Ir<sub>3</sub>Ru (No. 221), (111) surface, 4.4 Å thick
functional: DFT-r2SCAN
remark: doubtful
mean density of states in a window of roughly ±0.2 eV centred on E<sub>F</sub>: 1.565 states/eV per atom